First-principles data

Sc₂Nb₃Si₄ (#14); r²SCAN; theoretical electronic band gap: 0.0 eV
KPb₆TcS₂₄ (#6); HSE; theoretical electronic band gap: 0.4 eV
Na7Ba4CaMg4SiO4(PO4)7 (P1); HSE; theoretical electronic band gap: 6.8 eV
TcSb (P213); r²SCAN; theoretical electronic band gap: 0.6 eV
K8Ba8Nb7ReS32 (Pm); r²SCAN; theoretical electronic band gap: 1.0 eV
Bi5Sc3O12 (I-43m); r²SCAN; theoretical electronic band gap: 3.1 eV
HgCdBe3Se5 (Cc); DD-r2SCANH with spin-orbit coupling; theoretical electronic band gap: 2.9 eV
Ca₁₇CuMo₅ReO₃₆ (#1); HSE; theoretical electronic band gap: 1.8 eV